At the r²SCAN+rVV10//rev-vdW-DF2 level, CH3CH(CH3)OH adsorbed on Mo(110) precovered with 2.3 acac per nm² (1.75 nm² cell, acac: acetylacetonate) (remark: the same calculation in rev-vdW-DF2 missed its lab check on clean surfaces; the layer has a lower arrangement that the search missed) shows an adsorption energy (negative values indicate binding) of -0.84 eV.
At the rev-vdW-DF2 level, hydrogen loss from adsorbed CH3CH(CH2)NCHCH (CH3CH(CH2)NCHCH* → CH3CH(CH)NCHCH* + H*) on the Ni/Si-terminated NiSi(010) slab with bulk axes b < a < c (remark: this method missed its lab check) shows an activation energy from the adsorbed reactant of 1.26 eV.
At the r²SCAN on HSE06 geometries level, the W-La pair (W_Hf–La_Zr) in hafnium zirconate (HfZrO4) [Pc, #7] (polar orthorhombic phase, Hf and Zr in alternate (001) planes, charge -3, spin 1, about C1 symmetry, nucleus: W with 6 O at 2.07 to 2.29 Å and 1 Zr at 2.85 Å, part of the defect and with the most spin) shows a Voronoi spin population of the atom of 1.459 electrons.
At the PBEsol (partly with r²SCAN force constants) + T-matrix and Boltzmann transport level, As on O's site in wurtzite BeO [P63mc] (neutral, 1 unpaired electron, averaged over directions) (remark: the same calculation in r2SCAN missed its lab check; leaves out scattering by the defect's spin or reorientation; from a small supercell, whose images affect the defect strongly; rough, as an atom is too loosely held to be harmonic) shows a phononic thermal conductivity at room temperature with 1 × 10¹⁷ defects per cubic centimeter of 369 W/m-K, a phonon heat conductivity for 1 × 10¹⁸ defects per cubic centimetre at room temperature of 354 W/m-K, a phonon contribution to the thermal conductivity at room temperature with 1 × 10¹⁹ defects per cm³ of 275 W/m-K, a κ_ph (T = 300 K, N_def = 1 × 10²⁰ cm⁻³) of 105 W/m-K and a lattice part of the thermal conductivity at room temperature with 1 × 10²¹ defects per cm³ of 19.5 W/m-K.
At the DD-PBE0 level, Cl-doped amorphous Ga-Zn-O (one Cl_O, Ga:Zn = 1:2) (remark: a learned potential made the glass; not checked against measurements; some of its traps are shallow in r2SCAN, and may ionise in a larger cell) shows a standard deviation among sites of the thermodynamic charge transition level (+1/-1) of 0.26 eV.
According to DFT-r2SCAN, the recoil ejection of Cl from the surface of initially clean Ru(0001) surface with Cl at a coverage of 15.9 × 10¹⁴ cm⁻² (primary knock-on atom Cl in the topmost position, 1 Cl–Ru bond to the slab, directed along the normal toward vacuum, 0.76 nm² cell, 0 K) has a chlorine–ruthenium bond length to the surface before the kick of 2.24 angstrom, a Bader effective charge of the struck chlorine atom before momentum transfer of -0.32 e and a mean Bader charge on the bonded Ru neighbors before the kick of 1.23 e.
According to rev-vdW-DF2, tetragonal MoSi2(110)/graphene-bilayer coincidence interface with Al replacing Mo (one solute per 0.71 nm² of interface, 4:13 surface-cell match, rotation angle 13.9°, graphene under 2.1% and 1.8% in-plane strain) (remark: not checked against measurements; an idealized interface, with no sites tried inside the graphene) has a min E_seg vs. substitutional solute in bulk MoSi2 (E_seg < 0: segregation favored) of -2.96 eV.
At the HSE06-D3//r²SCAN+rVV10 level, InMe3 adsorbed on GaN(10-10), with one NH2 on each top Ga and one H on each top N (associative (non-dissociative) adsorption at 1.01 nm⁻²) (remark: not checked against measurements) shows an E_ads (negative for stable adsorption) of -1.19 eV.